Simulation summary

Formula & Symmetry & Case & Theory & Remark & Effective mass of electrons [m_e] & lab value \\
\hline
ZrTi3O8 (zirconium titanium oxide) & P2/m & biaxially strained by +3% in the (100) plane & GFN1-xTB (tight binding) & - & 1.70 & - \\
Ba3ZrHf2O9 & P4/mmm & - & r2SCAN meta-GGA & - & 0.54 & - \\
natrite (Na2CO3) & - & biaxially strained by -1.5% in the (001) plane & DFT (PBEsol) & - & 0.62 & - \\
ZnMnSSe & Cm & - & DFT (PBEsol) & doubtful & 1.30 & - \\
ZrPtS2Se2 & - & sheet & DFT-LDA & - & 0.41 & - \\
Al5BN6 & P3m1 & - & r2SCAN meta-GGA & - & 0.36 & - \\
CsNC & Amm2 & - & DFT-LDA & - & 0.99 & - \\
LaY5Al2O12 & Cm & - & DFT (PBE) & - & 0.51 & - \\
ScInN2 (scandium indium nitride) & P4/mmm & uniaxially strained by +1% along [110], zero transverse strain & r2SCAN meta-GGA & - & 0.13 & - \\
CdMgTe2 & P3m1 & +1.6% biaxial strain in the (0001) plane & DFT (PBEsol) & - & 0.11 & - \\
β-tridymite SiO2 & - & biaxially strained by +1.6% in the (10-10) plane & r2SCAN meta-GGA & - & 0.60 & SiO2 (amorphous): electron mass 0.5 m_e (film, tunnelling effective mass, thermally grown thin oxide, Fowler-Nordheim tunnelling) \\
SnSi5 & Imm2 & - & DFT (PBE) & doubtful & 0.27 & - \\